Computed values

[r²SCAN on HSE06 geometries] wurtzite aluminium nitride (P6₃mc, #186), complex of Si substituting for Al and C substituting for N, +1 charge state, S = 1/2, symmetry close to Cs: total aluminum spin population = 0.11 electrons, total carbon spin population = 0.59 electrons, total nitrogen spin population = 0.30 electrons, total silicon spin population = 0.00 electrons
[HSE06] alpha-quartz silicon(IV) oxide, complex of S substituting for O and Al substituting for Si, 0 charge state, S = 1/2, symmetry close to C1: total aluminum spin population = -0.01 electrons, total oxygen spin population = 0.16 electrons, total sulfur spin population = 0.84 electrons, total silicon spin population = 0.01 electrons
[r²SCAN on HSE06 geometries] α-Al2O3 (R-3c), Re on Al's site, charge -1, spin 1/2, about C1 symmetry: total aluminum spin population = 0.02 electrons, total oxygen spin population = 0.21 electrons, total rhenium spin population = 0.77 electrons
[HSE06] 4H-SiC (P63mc), Al on Si's site next to Cl on C's site, 4H polytype, charge +1, spin 1/2, on the hexagonal site of C and the hexagonal site of Si, about Cs symmetry: total aluminum spin population = 0.00 electrons, total carbon spin population = 0.27 electrons, total chlorine spin population = 0.02 electrons, total silicon spin population = 0.71 electrons
[PBEsol on HSE06 geometries] HfSiO₄ (hafnium(IV) silicate) (I4₁/amd, #141), complex of H at an interstitial site and Al substituting for Si, +1 charge state, S = 1/2, symmetry close to C1: total aluminum spin population = 0.00 electrons, total hydrogen spin population = 0.00 electrons, total hafnium spin population = -0.03 electrons, total oxygen spin population = 1.03 electrons, total silicon spin population = -0.01 electrons
[PBEsol on HSE06 geometries] C (Fd-3m), Al on C's site next to N on C's site, charge +1, spin 1/2, about Cs symmetry (remark: probably depends on the cell's size): total aluminum spin population = 0.04 electrons, total carbon spin population = 0.95 electrons, total nitrogen spin population = 0.00 electrons
[DD-PBE0 on HSE06 geometries] B4 zinc monoxide, complex of Cu substituting for Zn and Al substituting for Zn, +1 charge state, S = 1/2, symmetry close to Cs: total aluminum spin population = 0.00 electrons, total copper spin population = 0.78 electrons, total oxygen spin population = 0.21 electrons, total zinc spin population = 0.01 electrons
[DD-PBE0 on HSE06 geometries] HfZrO4 (Pc), Al on Hf's site next to Al on Hf's site, polar orthorhombic phase, Hf and Zr in alternate (001) planes, charge -1, spin 1/2, about C1 symmetry (remark: this charge is never the stable one): total aluminum spin population = -0.01 electrons, total hafnium spin population = 0.00 electrons, total oxygen spin population = 1.02 electrons, total zirconium spin population = -0.01 electrons
[DD-PBE0 on HSE06 geometries] sinoite (disilicon dinitride oxide), complex of Al substituting for Si and Al substituting for Si, +1 charge state, S = 3/2, symmetry close to C1: total aluminum spin population = 0.00 electrons, total nitrogen spin population = 2.82 electrons, total oxygen spin population = 0.19 electrons, total silicon spin population = -0.01 electrons
[r²SCAN on HSE06 geometries] bixbyite In2O3 (Ia-3), Al on In's site next to Zn on In's site, charge 0, spin 1/2, on the In site with 6 O at a mean 2.18 Å and the In site with 6 O at a mean 2.19 Å, about C1 symmetry (remark: a lower, rearranged state exists): total aluminum spin population = -0.01 electrons, total indium spin population = -0.02 electrons, total oxygen spin population = 1.02 electrons, total zinc spin population = 0.01 electrons
[HSE06] β-trisilicon tetranitride, complex of Ti substituting for Si and Al substituting for Si, 0 charge state, S = 1/2, symmetry close to C1: total aluminum spin population = 0.00 electrons, total nitrogen spin population = 1.01 electrons, total silicon spin population = 0.00 electrons, total titanium spin population = 0.00 electrons
[r²SCAN on HSE06 geometries] monoclinic zirconium(IV) oxide, complex of Ge substituting for Zr and Al substituting for Zr, 0 charge state, S = 1/2, symmetry close to C1 (remark: a lower, rearranged state exists): total aluminum spin population = -0.01 electrons, total germanium spin population = -0.01 electrons, total oxygen spin population = 1.03 electrons, total zirconium spin population = -0.01 electrons
[DD-PBE0 on HSE06 geometries] wurtzite gallium mononitride (P6₃mc, #186), complex of F at an interstitial site and Al substituting for Ga, 0 charge state, S = 1/2, symmetry close to Cs (remark: this charge is never the stable one): total aluminum spin population = 0.00 electrons, total fluorine spin population = 0.08 electrons, total gallium spin population = -0.01 electrons, total nitrogen spin population = 0.93 electrons
[HSE06] monoclinic HfO2 (P21/c), Al on Hf's site next to Nb on Hf's site, charge -1, spin 1/2, about C1 symmetry: total aluminum spin population = 0.00 electrons, total hafnium spin population = 0.04 electrons, total niobium spin population = 0.76 electrons, total oxygen spin population = 0.20 electrons
[PBEsol on HSE06 geometries] tetragonal SrTiO3 (I4/mcm), Al on Ti's site next to a vacancy of O, charge +2, spin 1/2, on the O site with 4 Sr and 2 Ti at a mean 2.49 Å, about C1 symmetry (remark: some of the distortion may be the host's own): total aluminum spin population = -0.01 electrons, total oxygen spin population = 1.04 electrons, total strontium spin population = -0.01 electrons, total titanium spin population = -0.03 electrons
[HSE06] β-Ga2O3 (C2/m), Al on Ga's site next to Mg on Ga's site, charge 0, spin 1/2, on the Ga site with 6 O at a mean 2.00 Å and the Ga site with 6 O at a mean 2.00 Å, about C1 symmetry: total aluminum spin population = -0.01 electrons, total gallium spin population = -0.01 electrons, total magnesium spin population = 0.00 electrons, total oxygen spin population = 1.02 electrons